| crystal | system | theory | remark | result |
|---|---|---|---|---|
| the reaction cyclo[C(CH2CH3)CH2CH2CHCH]* → EtCpH* + H* on Al-terminated Ni2Al3(10-11) | EtCpH: 1-ethylcyclopentadiene | optB88-vdW//rev-vdW-DF2 | the same calculation in rev-vdW-DF2 missed its lab check | reaction barrier measured from the adsorbed reactant 1.10 eV |
| the reaction Ir(hfac)(CO)2* → Ir(CF3C(O)CC(CF3)O)(CO)2* + H* on Ir(211) precovered with 4.4 Al per nm² | 1.82 nm² cell, hfac: hexafluoroacetylacetonate | optB88-vdW//rev-vdW-DF2 | the same calculation in rev-vdW-DF2 missed its lab check on clean surfaces' barriers; it may split as it lands; the barrier may be too high, as the path starts above the reactants' lowest state | reaction barrier measured from the adsorbed reactant 1.61 eV |
| the reaction N2O* → N2* + O* on Mo(110) precovered with 2.3 (EtCp) per nm² | 1.75 nm² cell | r²SCAN+rVV10//rev-vdW-DF2 | the same calculation in rev-vdW-DF2 missed its lab check on clean surfaces' barriers; an adsorbed state may be short-lived; it may split as it lands | reaction barrier measured from the adsorbed reactant 0.09 eV |
| the reaction CH3OH* → CH2OH* + H* on Rh(111) precovered with 1.9 acac per nm² | 1.57 nm² cell, acac: acetylacetonate | optB88-vdW//rev-vdW-DF2 | the same calculation in rev-vdW-DF2 missed its lab check on clean surfaces' barriers; the barrier may be too high, as the path starts above the reactants' lowest state | reaction barrier measured from the adsorbed reactant 0.87 eV; Ea,rev (from separately adsorbed products) 0.54 eV |
| dissociation of Al(Me-amd)Cl2* into AlCl2* and Me-amd* on NiAl(100) with Al termination | Me-amd: N,N'-dimethylacetamidinate | r²SCAN+rVV10//rev-vdW-DF2 | the same calculation in rev-vdW-DF2 missed its lab check | reaction barrier measured from the adsorbed reactant 0.82 eV; apparent activation barrier, referenced to the gas-phase reactant -2.91 eV |
| CH3CH(CH3)OH* → CH3CH(CH2)OH* + H* on Ru(0001) precovered with 9.8 O/nm² | 1.02 nm² of surface per periodic cell | r²SCAN+rVV10//rev-vdW-DF2 | the same calculation in rev-vdW-DF2 missed its lab check on clean surfaces' barriers; the barrier may be too high, as the path starts above the reactants' lowest state | reaction barrier measured from the adsorbed reactant 0.96 eV; TS energy shift, covered minus clean surface, gas-referenced 0.03 eV |